{"compound": "S₂Ta", "system": "Nb_{Ta} center in a sheet, 8.33% Nb", "method": "RPBE", "electronic density of states near the Fermi level (within about 0.4 eV) [states/eV per atom]": 0.434}
{"compound": "orthorhombic GeI₃Tl", "space_group": "Cmcm", "system": "Ge_{I}⁰ center (site 2 of 2), 30-atom cell", "method": "DFT (PBEsol)", "M_tot per cell [μB]": 1, "largest local spin magnetic moment μ_spin [μB]": 0.412}
{"compound": "monoclinic FeNi", "space_group": "C2/m", "method": "DFT (PBE)", "minimum distance between any two atoms [Å]": 2.460}
{"compound": "CuAl2-type NiTa₂", "system": "Co_{Ni} center, 25% Co", "method": "DFT (PBEsol)", "electronic density of states near the Fermi level (within about 0.4 eV) [states/eV per atom]": 0.901}